First-principles data

(2×2) phase of fcc-site O on Ir(111) at 1/4 ML coverage, surface Ir atom (bonded to 9 Ir, and to C of the adsorbate; 1.2 Å below the adsorbate-free surface's top heavy atom) beside intact adsorbed (1,5-cyclooctadiene)(ethylcyclopentadienyl)iridium, 0.98 nm⁻² coverage | PBEsol ΔSCF on r²SCAN+rVV10 geometries (remark: its lab check passed, but had no case like this) | core-level Ir 4f7/2 binding energy (from the Fermi level, calibrated to one measured line) 60.53 eV | core-level Ir 4f7/2 binding-energy shift (relative to the substrate's own line) -0.28 eV